At the DFT (LDA) level, trigonal F2O6Sb2Ti (P-3) (remark: doubtful: it includes the strain energy of another functional's geometry) shows an enthalpy of formation of -2.06 eV atom⁻¹.

At the DFT-PBEsol level, monoclinic lanthanum aluminum platinum germanide (La4Al3PtGe4) (C2) shows a N(E) within ~0.4 eV of E_F of 0.475 states/eV per atom, a highest Γ-point phonon frequency of the simulation cell of 351.6 cm⁻¹ and a LaAlGe–LaPtGe mixing energy (I41md endmembers as reference) of 7.883 meV/atom.